Calculations on GaAlN2 (Pna21) (element: N, site: N2) with BSE on r²SCAN yield a redshift of the first nitrogen K-edge peak from the conduction band onset by the Bethe-Salpeter equation of -1.2 eV and a X-ray linear dichroism (XLD) at the nitrogen K edge of 1.55 Mb.